DFT results

CuLa3O5 (P21/m, No. 11) by r2SCAN -> calculated smallest direct band-gap energy Eg,dir 3.05 eV
Li4CaSeI4 (P3m1) by HSE06 -> calculated smallest direct band-gap energy Eg,dir 4.71 eV, calculated Eg (with SOC) 4.35 eV